Simulation summary

When a (010)-oriented orthorhombic beryllium silicon nitride surface (d_slab = 11.5 Å) is calculated with r2SCAN, the theoretical Eg^dir is 4.016 eV.
When Ge_N (site 3 of 4) in In3N2P (P1, triclinic) (1 in every 8 substituted) is calculated with r2SCAN, the substitutional energy is 0.9 eV.
When neutral H_i in Ti10CuSb5 (C2, monoclinic) (supercell size: 32 atoms, reference: pure elements) is calculated with optPBE-vdW (remark: doubtful: it includes the strain energy of another functional's geometry), the defect formation enthalpy ΔHf is -0.2 eV.
We ran r2SCAN on Zn_Ag in AgC2N2H4S (P-1, triclinic) (1 in every 6 substituted) and found that its total spin magnetic moment of the cell is 1 Bohr magnetons and its largest local magnetic moment (spin contribution) is 0.066 Bohr magnetons.